Simulation summary

Calculations on P on S's site in Ga2S3 in P-4m2 with the study of a defect (r2SCAN+rVV10, against HSE06's band edges, with one trapped carrier's self-interaction removed) yield a formation energy of the defect with the Fermi level at mid-gap, under growth conditions that favour it of 2.49 eV.

With the study of a defect (r2SCAN+rVV10, against HSE06's band edges), we obtain for interstitial H in monoclinic C₄N₅S₃ in P2₁/c, no. 14 a formation energy of the defect with the Fermi level at mid-gap, under growth conditions that favour it of 0.23 eV.

Calculations on interstitial H in cubic Li₃TeF in Pm3̄m, no. 221 with the study of a defect (r2SCAN+rVV10, against HSE06's band edges) yield a formation energy of the defect with the Fermi level at mid-gap, under growth conditions that favour it of 2.39 eV.

With the study of a defect (r2SCAN+rVV10, against HSE06's band edges), we obtain for interstitial H in orthorhombic MgIn₂Sb₂Te in Cmc2₁, no. 36 a formation energy of the defect with the Fermi level at mid-gap, under growth conditions that favour it of 1.70 eV.